Simulation summary

α-Al2O3 (space group R-3c), H–C defect pair (H_i–C_O), charge 0, spin 1/2, about C1 symmetry, nucleus: Al with 5 O at 1.83 to 2.04 Å and 1 C at 2.08 Å, 2.08 Å from the atom with the most spin; PBEsol on HSE06 geometries (remark: the isotropic part lacks core polarization); isotropic hyperfine parameter a for ²⁷Al 72.7 MHz; axial hyperfine coupling constant b of ²⁷Al with A∥ = a + 2b 9.60 MHz
wurtzite AlN (space group P63mc), H–O defect pair (H_i–O_N), charge +1, spin 1/2, about Cs symmetry, nucleus: Al with 3 N at 1.87 to 1.89 Å, 1 H at 1.96 Å and 1 O at 1.98 Å, 1.96 Å from the atom with the most spin, mean of 2 alike; r2SCAN on HSE06 geometries (remark: this charge is never the stable one; the isotropic part lacks core polarization); isotropic hyperfine parameter a for ²⁷Al -23.7 MHz; axial hyperfine coupling constant b of ²⁷Al with A∥ = a + 2b 1.85 MHz